DFT results

[r2SCAN meta-GGA] Al2 Au4 Sr1 (No. 139): σ_abs/V for a small spherical nanoparticle in water at λ = 400–700 nm = 17 μm²/μm³, σ_abs/V for a small spherical nanoparticle in water at λ = 700–1350 nm = 4.4 μm²/μm³
[r²SCAN+rVV10] Cl6 K3 Rh1 (No. 14): ∂E_g/∂p = 11.2 meV/GPa, calculated hydrostatic deformation potential of the gap (dE_g/dlnV) = -0.27 eV, calculated direct band gap deformation potential ∂E_g,dir/∂ln V = -0.23 eV, bulk modulus B = 24.2 GPa
[r2SCAN meta-GGA] Al1 Ga1 Ir2 Ni2 Ti2 (No. 115): NN Ir–Al separation = 2.61 angstrom, NN Ti–Ir separation = 2.61 angstrom, NN Ni–Ga separation = 2.62 angstrom, NN Ti–Ni separation = 2.62 angstrom
[r2SCAN meta-GGA] RbK2Zn2F7 (I4/mmm): hole eff. mass (ab plane) = 1.1 m₀
[r2SCAN meta-GGA] O8 Rh4 Y1 (No. 166): plasma frequency = 0.48 eV, rms band velocity at the Fermi level = 1.50 ×10⁵ m/s, ρλ = 351 ×10⁻¹⁶ Ω m², smallest principal plasma frequency = 0.09 eV, largest intraband plasma frequency = 0.59 eV, product of bulk resistivity and mean free path (ρ_0λ) along the optimal axis = 241 ×10⁻¹⁶ Ω m²
[r2SCAN meta-GGA] F6 Ge1 Li1 Rb1 (No. 149): NN Ge–F separation = 1.81 angstrom, NN Li–F separation = 2.03 angstrom, NN Rb–F separation = 2.79 angstrom
[r2SCAN meta-GGA] Ag1 Al6 Ga5 (No. 12): formation energy per atom = 0.08 eV per atom
[r²SCAN+rVV10] Ge1 Pd1 Se4 (No. 10): stiffness coefficient c46 = -1.3 GPa